Simulation summary

cubic HfNbRu2 in Fm-3m, Mössbauer hyperfine parameters of 99Ru | r²SCAN | Ru IS vs. Ru metal -0.04 mm/s | Mössbauer quadrupole coupling of ruthenium 0.00 mm/s
orthorhombic HfRuPtCu in Pmmm, Mössbauer hyperfine parameters of 99Ru | r²SCAN | Ru IS vs. Ru metal -0.29 mm/s | Mössbauer quadrupole coupling of ruthenium -0.49 mm/s | electric field gradient Vzz at Ru -6.29 ×10²¹ V/m² | quadrupole asymmetry parameter for ruthenium 0.62